{"compound": "In5Sr(10-10) surface", "space_group": "P6/mmm, #191", "system": "d_slab = 17.9 Å", "method": "PBEsol", "workfunction [eV]": 4.06}
{"compound": "Cr2Mn", "system": "(0001)-oriented film, approx. thickness: 12 Å, orientation: {111} (parent cubic basis)", "method": "HISS", "workfunction [eV]": 4.24}
{"compound": "Mg3IrCu2", "space_group": "P-3m1", "system": "(10-10) surface, 11.4 Å film", "method": "TM", "workfunction [eV]": 3.84}
{"compound": "Ca3Mg4", "space_group": "P63/m", "system": "(0001) surface, 5.4 Å film", "method": "LDA", "workfunction [eV]": 2.09}